DFT results

compound; method; remark; E_segr vs the solute in its ground-state site in bulk Ru (<0 = bound) [eV]
Ti diffusion along the (21-31) twin boundary in hcp Ru; PBEsol; the same calculation in r2SCAN missed its lab check; -0.53